Calculated properties

r²SCAN gives the •Ga≡N3 defect near the interface of SiO2 on polar-face Al0.25Ga0.75N (0.6 Å into the Al0.25Ga0.75N from interface 1, the metal face, (0001), of Al0.25Ga0.75N against SiO2, total charge 0, reaction: among the atoms of Ga-H + HF, a step that breaks Ga-H and F-H and forms Al-F and H-H) (remark: one path at one site in one model; a more direct path may be much lower; an end point may not be fully relaxed; the path dips below its start; only H's modes are counted; not checked against measurements) a ZPE correction to the forward barrier (H) of -0.046 eV, a ZPE correction to the forward barrier (D) of -0.033 eV, a ZPE correction to the reverse activation energy (H) of -0.061 eV, a ΔE_ZPE,rev (D) of -0.043 eV, a ZPE(final state) − ZPE(initial state), H isotope of 0.015 eV and a ΔE_ZPE (reaction, D) of 0.010 eV.
HISS gives P on Si's site with added H near the interface of HfO2/SiO2 on Si(001) (depth 2.1 Å in the Si, upper (001) face against SiO2, interface 1) (remark: one site in one model; shallow levels aren't counted; includes a wider rearrangement of the stack) an equilibrium charge state for any Fermi level position in the Si gap of 0.00 e.
r²SCAN predicts that an O atom (bonded to 1 In, 1 Ga and 1 Zn; to 1 In, 1 Ga and 2 Zn without the defect; 3.40 Å from the defect) at an O vacancy (charge +2; the missing O was bonded to 3 In and 1 Zn; nearest metals Zn at 2.4 Å, In at 2.4 Å, In at 2.5 Å, In at 2.7 Å and In at 2.9 Å) in amorphous In-Ga-Zn oxide (In:Ga:Zn = 1:3:6) (remark: not checked against measurements; a learned potential made the glass; includes a lasting rearrangement of the glass; without the cell's charged background, about 0.2 eV higher per unit of positive charge; with the core hole its sign may differ) has an O 1s binding energy shift in the initial-state approximation, relative to the O mean in the pristine film of 0.12 eV and an O 1s binding energy shift in the initial-state approximation, relative to the same atom without the defect of -0.03 eV.
r2SCAN+rVV10 predicts that the band of the C-C stretch of CH3 bonded to C (mixed with the skeletal bend at SiH2 bonded to N and O; bend of OH bonded to Ga and In; the 4th highest in wavenumber of 4 such; one mode per cell) at the reacting site before the step O-SiH2(NHtBu)* + H2O → O-SiH2(OH)* + tBuNH2 (earlier: SiH2(NHtBu)2 binds at O-H and loses NHtBu as tBuNH2) on amorphous InGaZnO4 with 6.9 OH/nm² (cell area 1.2 nm²) (remark: not checked against measurements; one small patch, and a learned potential made the glass) has a surface-normal component of the infrared intensity per cell of 23 km/mol.